Calculated properties

Q: What does PET-MAD-S 1.6 (machine-learned potential) give for PbK2GeBr6 (R3, rhombohedral) (under 6 GPa pressure)?
A: The volume is 27.9 Å³/atom.

Task: estimate the DFT-LDA result for ordered Ta0.75Nb0.25As0.25Sb0.75 (Cm, monoclinic) (remark: doubtful: it includes the strain energy of another functional's geometry).
Answer: formation energy -0.19 eV/atom